AlKSe2 [I4/mcm] by HSE06 => net magnetic moment 0.00 μB/atom